Calculated properties

Compound  Case  Theory  Remark  Result
amorphous 2:1:3 indium-gallium-zinc oxide  O vacancy holding one H (charge +1)  r2SCAN  not checked against measurements; a learned potential made the glass; with the core hole its sign may differ; some sites include a lasting rearrangement of the glass  scatter (1σ) of the initial-state O 1s binding-energy shift (among 21 sites, each averaged over the O within 4 Å of the defect, relative to the same atoms without it) 0.08 eV
amorphous 3:1:2 indium-gallium-zinc oxide  interstitial H (charge -1)  r2SCAN  not checked against measurements; a learned potential made the glass; with the core hole its sign may differ; some sites aren't minima in HSE06; some sites include a lasting rearrangement of the glass; most sites probably have a lower form  scatter (1σ) of the initial-state O 1s binding-energy shift (among 28 sites, each averaged over the O within 4 Å of the defect, relative to the same atoms without it) 0.07 eV
In$_2$O$_3$ (amorphous)  interstitial H (charge -1; with two electrons trapped on metals)  r2SCAN  not checked against measurements; a learned potential made the glass; with the core hole its sign may differ; most sites may ionize in a larger cell; some sites aren't minima in HSE06; most sites include a lasting rearrangement of the glass; most sites are probably less stable than at charge +1  scatter (1σ) of the initial-state O 1s binding-energy shift (among 35 sites, each averaged over the O other than a hydroxyl's within 4 Å of the defect, relative to the same atoms without it) 0.10 eV